trigonal Cs3AcAs2O6 (space group P-3m1, No. 164) by r²SCAN -> mean net atomic charge of Cs from Bader analysis 0.83 e, mean net atomic charge of Ac from Bader analysis 2.33 e, mean net atomic charge of As from Bader analysis 1.62 e, mean net atomic charge of O from Bader analysis -1.35 e
triclinic CeAg2ZnF8 (cerium silver zinc fluoride) (space group P-1, No. 2) by r²SCAN -> mean net atomic charge of Ag from Bader analysis 0.85 e, mean net atomic charge of Ce from Bader analysis 2.64 e, mean net atomic charge of Zn from Bader analysis 1.51 e, mean net atomic charge of F from Bader analysis -0.73 e
monoclinic intermetallic LaCrAl11 (space group C2/m, No. 12) by r²SCAN -> mean net atomic charge of La from Bader analysis 1.29 e, mean net atomic charge of Cr from Bader analysis -0.61 e, mean net atomic charge of Al from Bader analysis -0.06 e
tetragonal intermetallic TiW6Cr (space group P4/mmm, No. 123) by r²SCAN -> mean net atomic charge of Ti from Bader analysis 1.26 e, mean net atomic charge of W from Bader analysis -0.28 e, mean net atomic charge of Cr from Bader analysis 0.39 e
orthorhombic intermetallic EuPdCd (space group Pnma, No. 62) by r²SCAN -> mean net atomic charge of Eu from Bader analysis 1.27 e, mean net atomic charge of Pd from Bader analysis -1.12 e, mean net atomic charge of Cd from Bader analysis -0.14 e
BaAuSn3 (space group I4mm) by r²SCAN -> mean net atomic charge of Ba from Bader analysis 1.31 e, mean net atomic charge of Au from Bader analysis -1.04 e, mean net atomic charge of Sn from Bader analysis -0.09 e
CrWO4 (space group Cmmm) by r2SCAN+U -> mean net atomic charge of Cr from Bader analysis 1.93 e, mean net atomic charge of W from Bader analysis 2.91 e, mean net atomic charge of O from Bader analysis -1.21 e
τ-boride Tm2Ni21B6 by r²SCAN -> mean net atomic charge of Tm from Bader analysis 1.50 e, mean net atomic charge of Ni from Bader analysis -0.06 e, mean net atomic charge of B from Bader analysis -0.31 e
Ba10N5AtBr4 (space group R-3m) by r2SCAN+rVV10 -> mean net atomic charge of Ba from Bader analysis 1.34 e, mean net atomic charge of N from Bader analysis -1.86 e, mean net atomic charge of At from Bader analysis -0.76 e, mean net atomic charge of Br from Bader analysis -0.82 e
tetragonal intermetallic Sr2Ag4InAl3 (space group P-4m2, No. 115) by r²SCAN -> mean net atomic charge of Sr from Bader analysis 1.40 e, mean net atomic charge of Ag from Bader analysis -1.28 e, mean net atomic charge of In from Bader analysis -0.04 e, mean net atomic charge of Al from Bader analysis 0.79 e
monoclinic ordered Ni2Ga0.5Al0.5 (space group C2/m, No. 12) by r²SCAN -> mean net atomic charge of Ni from Bader analysis -0.57 e, mean net atomic charge of Ga from Bader analysis 0.36 e, mean net atomic charge of Al from Bader analysis 1.94 e
monoclinic LiHgNpO5 (lithium mercury neptunium oxide) (space group C2/c, No. 15) by r²SCAN -> mean net atomic charge of Li from Bader analysis 0.91 e, mean net atomic charge of Hg from Bader analysis 1.05 e, mean net atomic charge of Np from Bader analysis 2.97 e, mean net atomic charge of O from Bader analysis -0.99 e
tetragonal intermetallic La5Pd2In19 (space group P4/mmm, No. 123) by r²SCAN -> mean net atomic charge of La from Bader analysis 1.24 e, mean net atomic charge of Pd from Bader analysis -0.88 e, mean net atomic charge of In from Bader analysis -0.23 e
YbPO4 (space group I41/amd) by r²SCAN -> mean net atomic charge of Yb from Bader analysis 2.29 e, mean net atomic charge of P from Bader analysis 3.89 e, mean net atomic charge of O from Bader analysis -1.54 e
LaAgGaAl2 (space group Imm2) by r²SCAN -> mean net atomic charge of La from Bader analysis 1.43 e, mean net atomic charge of Ag from Bader analysis -1.08 e, mean net atomic charge of Ga from Bader analysis -1.36 e, mean net atomic charge of Al from Bader analysis 0.51 e
monoclinic ZnBe2F6 (zinc beryllium fluoride) (space group C2/c, No. 15) by r²SCAN -> mean net atomic charge of Zn from Bader analysis 1.54 e, mean net atomic charge of Be from Bader analysis 1.79 e, mean net atomic charge of F from Bader analysis -0.85 e
orthorhombic Cs2CdZnSb2 (cesium cadmium zinc antimonide) (space group Ibam, No. 72) by r2SCAN+rVV10 -> mean net atomic charge of Cs from Bader analysis 0.68 e, mean net atomic charge of Cd from Bader analysis 0.29 e, mean net atomic charge of Zn from Bader analysis 0.34 e, mean net atomic charge of Sb from Bader analysis -0.99 e
triclinic Sr2CrN3 (strontium chromium nitride) (space group P-1, No. 2) by r²SCAN -> mean net atomic charge of Sr from Bader analysis 1.50 e, mean net atomic charge of Cr from Bader analysis 1.58 e, mean net atomic charge of N from Bader analysis -1.53 e
orthorhombic intermetallic Nb3Au (space group Cmmm, No. 65) by r²SCAN -> mean net atomic charge of Nb from Bader analysis 0.27 e, mean net atomic charge of Au from Bader analysis -0.82 e
C30H30N2O16Tm2 (space group P-1) by r2SCAN+rVV10 -> mean net atomic charge of N from Bader analysis -1.31 e, mean net atomic charge of H from Bader analysis 0.15 e, mean net atomic charge of Tm from Bader analysis 2.31 e, mean net atomic charge of C from Bader analysis 0.46 e, mean net atomic charge of O from Bader analysis -1.28 e
orthorhombic ordered V3Ge0.75Si0.25 (space group Pmmm, No. 47) by r²SCAN -> mean net atomic charge of V from Bader analysis 0.47 e, mean net atomic charge of Ge from Bader analysis -1.42 e, mean net atomic charge of Si from Bader analysis -1.45 e
NiAs-type IrSb by r²SCAN -> mean net atomic charge of Ir from Bader analysis -0.73 e, mean net atomic charge of Sb from Bader analysis 0.73 e
monoclinic CaMnInBr5 (calcium manganese indium bromide) (space group C2/c, No. 15) by r2SCAN+U+rVV10 -> mean net atomic charge of Ca from Bader analysis 1.57 e, mean net atomic charge of Mn from Bader analysis 1.32 e, mean net atomic charge of In from Bader analysis 0.77 e, mean net atomic charge of Br from Bader analysis -0.73 e
β-Nb2N (space group P-31m) by r²SCAN -> mean net atomic charge of Nb from Bader analysis 0.89 e, mean net atomic charge of N from Bader analysis -1.77 e